First-principles data

According to transition-state theory on r2SCAN+rVV10 (no better than guessing on published processes), the initial uptake of RuO4 after the inhibitor butanal (100 Pa; a full layer wherever it stays) on clean (0001) surface of ruthenium in comparison with amorphous SiO2 bearing 4.1 OH per square nanometer (P_prec = 10 Pa) (remark: this method missed its lab check on sticking probabilities; first steps on ideal surfaces, not a film's selectivity; one patch of a glass that a learned potential made; the limits are for a further step that takes 1 s or no time; the slab has a lower form; this approach missed its lab check on selectivity) has a lower limit of log10 of the uptake rate on Ru(0001) over that on SiO2 (150 °C) of 11.3, a lower limit of log10 of the uptake rate on Ru(0001) over that on SiO2 (250 °C) of 10.0, a lower limit of log10 of the uptake rate on Ru(0001) over that on SiO2 (350 °C) of 8.9, a upper limit of log10 of the uptake rate on Ru(0001) over that on SiO2 (150 °C) of 23.4, a upper limit of log10 of the uptake rate on Ru(0001) over that on SiO2 (250 °C) of 22.0 and a upper limit of log10 of the uptake rate on Ru(0001) over that on SiO2 (350 °C) of 20.9.